First-principles data

MnF2(101) (P42/mnm)/ZnF2(101) (P42/mnm) junction, fit 3
functional: r²SCAN+rVV10
ideal work of separation (W_sep): 1.52 J/m²
shortest interatomic distance across the interface: 2.04 Å
interface dipole: -0.0744 eV